clean GaSb(110), reaction Te (adatom) + Sb (top layer) → Te (top layer) + Sb (adatom) (incorporation of an adatom), 1.58 nm² cell by r2SCAN+rVV10 → Bader charge of the Te atom (as an adatom) -0.41 e, Bader charge of the Te atom (in the top layer) -0.55 e